Simulation summary

With rev-vdW-DF2, we obtain for ordered In0.5Ga0.5Se (P3m1) a total magnetic moment per atom of 0.0 μ_B/atom. Calculations on ScPd2Sn2 (Pmmn) with r2SCAN+rVV10 yield a shear modulus of elasticity of 32 GPa and a Young's modulus of elasticity of 88 GPa. With r2SCAN, we obtain for Sc3MgCd4 (I4/mmm) a total magnetic moment per atom of 0.0 μ_B/atom. Calculations on the Mg3RuO6 (10-11) surface (R-3) with r2SCAN yield a r²SCAN adsorption energy E_ads of molecularly adsorbed H2 of -0.13 eV. With r2SCAN, we obtain for the Zr4CuP (101) surface (P4/mcc) a WF of 3.4 eV. Calculations on Pd5HgAs (P4/mmm) with r2SCAN yield a cell volume per atom of 16 Å³ per atom. Calculations on Ba3SeO6 (R-3) with HSE06 yield an E_f of -2.1 eV per atom. With r2SCAN, we obtain for the (113) surface of YAgSnSb (P4/nmm) a surface formation energy of 0.8 J/m2. With r2SCAN, we obtain for Sc4GeS2 (R-3m) a calculated density of 3.73 g/cc, an E_hull (compound itself excluded from the hull) of 157 meV/atom, a cohesive energy per atom of 5.11 eV per atom and a density of states at the Fermi level of 0.42 per eV per atom. With r2SCAN, we obtain for half-Heusler TiFeSb a cell volume per atom of 18 Å³ per atom. Calculations on PtN2 (Pa-3) with r2SCAN yield an E_f of 0.3 eV per atom. With r2SCAN, we obtain for Sm3GaC (Pm-3m) a shear modulus of elasticity of 56 GPa and a Young's modulus of elasticity of 133 GPa. Calculations on V3B2 (P4/mbm) with r2SCAN yield a total magnetic moment per atom of 0.0 μ_B/atom. Calculations on orthorhombic perovskite KNbO3 with r2SCAN yield a total magnetic moment per atom of 0.0 μ_B/atom. With PBE0, we obtain for Ba3La8SbF32 (P1) a cell volume per atom of 15 Å³ per atom. With r2SCAN+rVV10, we obtain for Ni2V4O9 (Cc) a cell volume per atom of 10 Å³ per atom. Calculations on CdZn26O27 (F-43m) with HSE06 yield a computed VBM–CBM gap of 2.3 eV. Calculations on Se_i in ordered InSb0.125As0.875 (F-43m) with the study of a defect (r2SCAN+rVV10, against HSE06's band edges) yield a ΔH_f of the defect at E_F = E_VBM + E_g/2 in its most favorable growth limit of 2.36 eV and a formation energy of the interstitial with the Fermi level at midgap, referenced to the pure element of 1.46 eV. Calculations on v_Al× in Al2TeSe2 (I41md) with r2SCAN yield a change in total supercell magnetisation on introducing a vacancy of 1 μB. Calculations on Ru3Al2Ge4 (Cmcm) with r2SCAN yield a cell volume per atom of 15 Å³ per atom. With HSE06, we obtain for Ba7Nb4MoO20 (P3m1) an E_f of -2.9 eV per atom. Calculations on a neutral O vacancy in GaRuO4 (P2/c) (O-rich) with r2SCAN yield a formation energy of 3.0 eV. With HSE06, as a correction to r2SCAN, we obtain for the BeAl2SiN4 (210) surface (Pc) a HSE06-calculated ionization energy (IE) of 6.95 eV and an EA (HSE06) of 0.52 eV. With r2SCAN, we obtain for Na6Sr18InRu5O36 (P-3) a calculated density of 5.17 g/cc, an E_hull (compound itself excluded from the hull) of 18 meV/atom, a cohesive energy per atom of 5.04 eV per atom and a density of states at the Fermi level of 0.41 per eV per atom.